{"compound": "Ir4LaCsGe2Si2", "space_group": "P4/mmm", "method": "r2SCAN", "specific surface energy of the easiest face in its most favourable termination [J/m^2]": 0.15, "WF of the most easily formed facet in its most stable termination [eV]": 1.92}
{"compound": "(10-11)-oriented CsTiO4H3 surface", "space_group": "R-3m", "method": "r2SCAN", "specific surface energy [J/m^2]": 0.22}
{"compound": "AlTa2C", "space_group": "R-3m", "system": "neutral vacant Al site", "method": "r2SCAN", "change in net magnetic moment per vacancy [Bohr magnetons]": 0.00}
{"compound": "Ti2Th2La2TlKO12", "space_group": "Pmma", "method": "r2SCAN", "shear elastic modulus [GPa]": 41, "tensile modulus [GPa]": 108}
{"compound": "VCu2RbSeS3", "space_group": "Ama2", "method": "r2SCAN", "atomic volume [Å3/atom]": 23.8}
{"compound": "Ga2O3", "space_group": "Pnma", "method": "r2SCAN+rVV10", "net spin moment [μ_B/atom]": 0.00}
{"compound": "(21-31)-oriented Co3MnTa2 surface", "space_group": "R-3m", "method": "r2SCAN", "electron work function [eV]": 4.11}
{"compound": "ScNb3O6", "space_group": "P6322", "method": "r2SCAN", "density ρ [g/cm^3]": 5.87, "E_hull (compound itself excluded from the hull) [meV/atom]": -42, "cohesive energy per atom [eV atom⁻¹]": 6.98}